{"compound": "polar orthorhombic (Pca21) Hf0.5Zr0.5O2 with Ag on 6.25% of the cation sites and compensating vacancies on 4.69% of the O sites", "system": "stress-free, one quasi-random Hf15Zr15Ag2O61 cell, single domain, axis 1 the long one and 3 along the polarization as counted from fluorite", "method": "hybrid DFT (HSE06)", "remark": "not checked against measurements; functionals disagree widely", "piezoelectric tensor element e33 [C/m2]": -0.33}
{"compound": "excess sulfur atom in a-TiN", "system": "in one cell, at the highest saddle of the easiest endless path, with nearby atoms Ti 2.22, Ti 2.25, Ti 2.32, Ti 2.39, Ti 2.47 Å away, without zero-point energy", "method": "RPBE on rescaled r²SCAN geometries", "remark": "not checked against measurements; an unconverged hop may be higher; for H in metallic glasses such barriers are mostly above the measured ones; a learned potential made the glass", "activation energy for permeation per atom relative to triplet S2 gas [eV]": 1.88}
{"compound": "ClF3 adsorbed at the bare (001) face of monoclinic HfO2", "system": "coverage 0.95 per nm², reacted: split into FCl (on O) and 2 × F (on Hf), 2 Cl-F bonds opened", "method": "r²SCAN+rVV10", "remark": "the surface is metastable, as it has a lower form", "shortest bond from adsorbate F to surface Hf [angstrom]": 2.05, "shortest bond from adsorbate Cl to surface O [angstrom]": 1.55}
{"compound": "cobalt metal", "space_group": "P63/mmc", "system": "constant hydrostatic P = −2 GPa, (0001)[1-100] shear, other σij relaxed, stress and strain referenced to the state under P alone", "method": "DFT (PBEsol)", "shear-induced dilatation at 1.4% shear strain [%]": 0.0, "shear-induced dilatation at 3.5% shear strain [%]": 0.0, "shear-induced dilatation at 7% shear strain [%]": 0.2, "shear-induced dilatation at 8.8% shear strain [%]": 0.4, "shear-induced dilatation at 9.3% shear strain [%]": 0.4, "shear-induced dilatation at 10.5% shear strain [%]": 0.6}
{"compound": "reaction Ir(MeCp)(cod)* → Ir(cyclo[C(CH2)CHCHCHCH])(cod)* + H* on Ir(211) precovered with 7.7 CO per nm²", "system": "1.82 nm² cell, cod: 1,5-cyclooctadiene", "method": "rev-vdW-DF2", "remark": "this method missed its lab check on clean surfaces' barriers", "activation barrier relative to the adsorbed reactant [eV]": 0.56}
{"compound": "gas-phase protolysis Pt(CH3)(NH2)(cod) + NH3 → Pt(NH2)2(cod) + CH4", "system": "cod: 1,5-cyclooctadiene", "method": "transition-state theory with Eckart tunneling on PW6B95-D3(BJ)//ωB97X-D3(BJ)", "remark": "the same calculation in ωB97M-V missed its lab check on rates", "log₁₀ of the second-order rate constant (cm³ molecule⁻¹ s⁻¹) in the infinite-pressure limit at 100 °C": -39.9, "log₁₀ of the second-order rate constant (cm³ molecule⁻¹ s⁻¹) in the infinite-pressure limit at 200 °C": -34.7, "log₁₀ of the second-order rate constant (cm³ molecule⁻¹ s⁻¹) in the infinite-pressure limit at 300 °C": -31.1, "log₁₀ of the second-order rate constant (cm³ molecule⁻¹ s⁻¹) in the infinite-pressure limit at 400 °C": -28.5}
{"compound": "hafnium zirconate", "space_group": "Pc", "system": "pair made of an oxygen-site vacancy and carbon incorporated on the oxygen sublattice, polar orthorhombic phase, Hf and Zr in alternate (001) planes, charge +3, at a 3-fold site of O, C1 symmetry, local vibrational mode: the only one, mainly a stretch of O-C", "method": "RPBE at r²SCAN's lattice", "remark": "its lab check passed, but had no case like this", "ν_harm [1/cm]": 1007}
{"compound": "CH3CCC(ads) → CH2CCC(ads) + H(ads) on CoSi2(110) with mixed Co/Si termination", "method": "harmonic transition-state theory on rev-vdW-DF2", "remark": "this method missed its lab check on barriers", "base-10 logarithm of the forward reaction rate constant in s⁻¹ at 200 °C": 6.9, "base-10 logarithm of the forward reaction rate constant in s⁻¹ at 300 °C": 7.9, "base-10 logarithm of the forward reaction rate constant in s⁻¹ at 400 °C": 8.6, "lg(k_rev/s⁻¹) at 300 °C, site-normalised, unit coverages": 10.4}